Calculated properties

| Compound | Symmetry | Theory | Result |
|---|---|---|---|
| MnCmO3 | Pnma | r2SCAN+U | mean electron effective mass 1.30 electron masses |
| F6 Li1 V1 Zn1 | No. 150 | HSE06 | sizes of the largest moments within atomic spheres (V) 1.54 μB |